DFT results

At the PBE0-D3(BJ)/SMD//B3LYP-D4 level, the Si–O bond-breaking reaction of the SiO2 model cluster Si(OH)2F-OSi(OH)3 with HF and HCl in water (associative route in 1 M pre-associated etchant with 3 extra explicit solvent waters) (remark: this method missed its lab check; the change with temperature is unreliable) shows a log10 of the Eyring rate constant per bond (s⁻¹) at 80 °C and 1 M preassociated etchant of 5.6.

According to RPBE//rev-vdW-DF2, an adsorbed layer of SiH3 on Si-terminated TaSi2(10-12) (simulation cell of 1.53 nm² in the surface plane) (remark: not checked against measurements) has a mean formation energy per adsorbate at 0.7 per nm², against SiH4(g) and H2(g) of -0.38 eV, a mean formation energy per adsorbate at 2.6 per nm², against SiH4(g) and H2(g) of -0.38 eV, a mean formation energy per adsorbate at 3.9 per nm², against SiH4(g) and H2(g) of -0.33 eV and a mean formation energy per adsorbate at 5.2 per nm², against SiH4(g) and H2(g) of -0.26 eV.

At the DFT-r2SCAN level, a Ga atom (neighbours O at 1.80, 1.80 and 1.92 Å; nearest metal Ga at 2.80 Å; 1.65 Å from the defect) with the most spin in its sphere at an O vacancy holding one H (charge 0; as H on metal; the missing O was bonded to 2 Ga and 1 Zn; nearest metals Ga at 1.6 Å, Ga at 1.8 Å, Zn at 2.1 Å, Ga at 3.2 Å and Ga at 3.3 Å) in a-GaZnO (Ga:Zn = 2:1) (remark: not checked against measurements; a learned potential made the glass; this method's Ga and In couplings were 30 to 70% too small in two measured radicals; the isotropic part lacks core polarization; this form is never the stable one in HSE06) shows an isotropic hyperfine coupling a_iso of gallium-69 of 1029 MHz, a principal value of A(⁶⁹Ga) with the smallest magnitude of 964 MHz, a ⁶⁹Ga hyperfine principal value (intermediate in magnitude) of 966 MHz and a principal ⁶⁹Ga hyperfine coupling constant of largest magnitude of 1158 MHz.

At the DFT-r2SCAN level, diffusion of interstitial cobalt in Ta [Im-3m, #229] (remark: not checked against measurements; activation energies built on it missed their lab check) shows an Em (3D) of 0.04 eV.

According to HSE06 on r2SCAN geometries, an In atom (neighbours O at 2.06, 2.14, 2.16, 2.21 and 2.26 Å; nearest metal Zn at 3.03 Å; 2.11 Å from the defect) at an O vacancy (charge +1; the missing O was bonded to 1 In, 1 Ga and 2 Zn; nearest metals Zn at 1.8 Å, Zn at 2.1 Å, In at 2.1 Å, Ga at 2.4 Å and Zn at 3.5 Å) in amorphous In-Ga-Zn oxide (In:Ga:Zn = 1:1:2) (remark: not checked against measurements; a learned potential made the glass; it may ionize in a larger cell; this method's Ga and In couplings were 30 to 70% too small in two measured radicals; the isotropic part lacks core polarization; this form is never the stable one in HSE06) has an a_iso(¹¹⁵In) of 251 MHz, a ¹¹⁵In HFCC (smallest-magnitude principal component) of 242 MHz, an intermediate-magnitude principal value of the ¹¹⁵In hyperfine tensor of 243 MHz and a principal value of A(¹¹⁵In) with the largest magnitude of 269 MHz.

According to r2SCAN-D4/SMD//B3LYP-D4, the splitting of the Si–F bond in SiH2(SiH3)–F (a cluster mimicking Si after halogen-based etching) by molecular water under aqueous conditions (associative mechanism, in pure water, 3 extra water molecules treated explicitly) (remark: this method missed its lab check) has a complexation free energy at 25 °C (reactant complex minus separated reactants) of 18.7 kJ mol⁻¹, a G_rel of the 1st intermediate (adduct, T = 25 °C, referenced to separated reactants) of 18.1 kJ mol⁻¹, a G_rel of intermediate 2 (adduct, 25 °C, reference: reactants at infinite separation) of 53.5 kJ mol⁻¹ and a relative free energy of the product complex (PC) at 25 °C, with the sum of the isolated reactants set to zero of 22.8 kJ mol⁻¹.

At the DFT-PBEsol level, Hf on Al's site at the 1/2⟨110⟩ 60° dislocation in Al [Fm-3m, #225] (Burgers vector b = 1/2⟨110⟩, ξ = ⟨110⟩, glide on (111), linear defect density of 1 per 8.5 Å) shows a dNN(Hf) at the dislocation core of 2.78 Å, a Löwdin atomic charge of Hf at the dislocation core of 0.08 e, a distance of the lowest-energy site from the dislocation core centre of 2.8 Å and a percentage excess in Voronoi volume at its preferred site in the pristine core of 8.2 %.

At the RPBE//rev-vdW-DF2 level, SiIOC(CH3)(CHC(CH3)(O))* on Si-terminated IrSi(011) (b < a < c setting) (remark: the same calculation in rev-vdW-DF2 missed its lab check) shows a formation energy relative to CH4(g), H2O(g), SiH4(g), HI(g) and H2(g) of 3.65 eV.

At the PBE0-D3(BJ)//ωB97X-D3(BJ) level, the gas-phase dissociative electron attachment e⁻ + NiBr(NH2) → NiBr⁻ + NH2 (remark: not checked against measurements; a ground state's spin is unsure) shows a thermochemical threshold at 0 K of 1.63 eV.

According to DFT-PBEsol, N GB diffusion in fcc Rh (along the Σ7 (321)[-111] symmetric tilt GB) (remark: the same calculation in r2SCAN missed its lab check) has a ΔE_seg (reference: most stable solute site in bulk Rh, negative = segregation favored) of -0.92 eV.

According to r2SCAN+rVV10, the reaction Mo(C6H6)2 → C12H11Mo* + H* (by C-H scission, with the H going to the surface's N) on pristine (100) surface of TiN (lateral cell area: 1.16 nm²) (remark: not checked against measurements; a structure isn't fully relaxed) has a reaction energy with the products still adsorbed, referenced to the separated reactants of -0.07 eV.

At the DD-RSH-CAM level, the point defect Ti_Si in beta-Si3N4 (remark: less sure for a partly filled d or f shell; the carriers may be the host's own; a charge may not be stable; this method missed its lab check) shows a (−1/−2) charge transition level above the VBM of 6.12 eV and a (−1/−2) charge transition level below the CBM of 0.76 eV.

According to DFT-r2SCAN, the Sigma 17 (530)[001] symmetric tilt CSL boundary in iron (BCC) (remark: not checked against measurements; r2SCAN probably overstates its magnetism) has a work of separation of the interface of 3.77 J m⁻².

At the HSE06 on r2SCAN geometries level, a Zn atom (bonded to 5 O at 2.01 to 2.18 Å) in amorphous In-Ga-Zn-O (In:Ga:Zn = 3:2:1) (no defects, quench #2) (remark: such values missed their lab check; a learned potential made the glass) shows a QCC C_Q for Zn-67 of 17.5 MHz.

At the ωB97M-V//ωB97X-D3(BJ) level, gaseous MgCl(SH) (name: chloro(sulfanyl)magnesium) shows a cation relaxation energy (E_relaxed − E_neutral geometry) of -0.25 eV and a change in anion energy upon geometry optimization from the neutral structure of -0.53 eV.

At the ωB97M-V without VV10//ωB97X-D3(BJ) level, gaseous ZrCl(NMe2) (name: chloro(dimethylamido)zirconium) (remark: a ground state's spin is unsure) shows a magnitude of the dipole moment of 3.92 D.